Calculated properties

* reactant complex of the gas-phase insertion Pt(CH3)2(cod) + SiHCl → Pt(SiHClCH3)(CH3)(cod), singlet; cod: 1,5-cyclooctadiene: ωB97X-D3(BJ) entropy at 298 K and 1 bar relative to the separated reactants -174.1 J/(mol K), total Hirshfeld charge on the first reactant's atoms 0.24 e
* gas-phase ScBr3 + In(CH3)3 ligand-exchange product complex before dissociation into Sc(CH3)Br2 and In(CH3)2Br, singlet state: ωB97X-D3(BJ) entropy at 298 K and 1 bar relative to the separated reactants -171.6 J/(mol K), Br-In distance (additional bond between the two reactants) 2.72 Å, Br-In Mayer bond order (additional bond between the two reactants) 0.41, total Hirshfeld charge on the first reactant's atoms -0.07 e
* the reactant complex of the gas-phase reaction Mo(N(CH3)2)4 + cyclo[NHSiH2NHSiH2] → Mo(cyclo[NSiH2NHSiH2])(N(CH3)2)3 + HN(CH3)2, singlet; second reactant: a molecular model of a silazane ring of two Si; surface modeled: silicon nitride: ωB97X-D3(BJ) (ωB97X-V for some structures) (remark: a structure keeps a stray imaginary mode) entropy at 298 K and 1 bar relative to the separated reactants -209.3 J/(mol K)
* gas-phase WH3Cl3 + SiH4 ligand-exchange product complex before dissociation into WH4Cl2 and SiH3Cl, singlet state: ωB97X-D3(BJ) entropy at 298 K and 1 bar relative to the separated reactants -128.4 J/(mol K), total Hirshfeld charge on the first reactant's atoms -0.12 e